compound	space group	system	theory	remark	result
InP	-	Si_i defect	r2SCAN+rVV10	with one P atom pushed out of its site, with the framework broken	Eb of one added Si atom -3.59 eV
Ruddlesden–Popper Sr4Ti3O10	-	Si_i defect	r2SCAN	may include the filling of a band	Eb of one added Si atom -4.30 eV
monoclinic Ba6La2Fe4O15	Cc, No. 9	Si_i defect	r2SCAN+U	with one Fe atom pushed out of its site, with the framework broken	Eb of one added Si atom 1.38 eV
Y5Zr3N8	R-3m	interstitial Si	r2SCAN	with one N atom pushed out of its site	Eb of one added Si atom -5.59 eV; excess volume of the cell with one added Si atom over the pristine cell 27.1 Å³
V8C7	P4332	interstitial Si	r2SCAN	-	Eb of one added Si atom -4.33 eV; excess volume of the cell with one added Si atom over the pristine cell 11.0 Å³; total magnetic moment of the cell with one extra Si atom relative to the pristine cell 0.00 μB
tetragonal Sr2Fe2OSe2F2	I4/mmm, No. 139	Si_i defect	r2SCAN	with the framework broken	Eb of one added Si atom -2.98 eV
scheelite-type YVO4	I41/a	interstitial Si	r2SCAN	with the framework broken	Eb of one added Si atom 1.03 eV
dmitryivanovite (CaAl2O4)	-	Si_i defect	r2SCAN	-	Eb of one added Si atom -4.97 eV; excess volume of the cell with one added Si atom over the pristine cell 31.5 Å³; total magnetic moment of the cell with one extra Si atom relative to the pristine cell 0.00 μB
rhombohedral Zr2Al4C5	R-3m, No. 166	Si_i defect	r2SCAN	with the framework broken	Eb of one added Si atom 0.37 eV
rhombohedral ordered Hg0.2Cd0.8Te	R3m, No. 160	Si_i defect	r2SCAN+rVV10	for that concentration alone, with the framework broken	Eb of one added Si atom -1.96 eV
hexagonal Ba3CaRu2O9	P63/mmc, No. 194	Si_i defect	r2SCAN	-	Eb of one added Si atom 0.47 eV; excess volume of the cell with one added Si atom over the pristine cell 27.4 Å³; total magnetic moment of the cell with one extra Si atom relative to the pristine cell 0.00 μB
Ni2N	P4/mmm	interstitial Si	r2SCAN	-	Eb of one added Si atom -1.42 eV; excess volume of the cell with one added Si atom over the pristine cell 10.2 Å³; total magnetic moment of the cell with one extra Si atom relative to the pristine cell 0.00 μB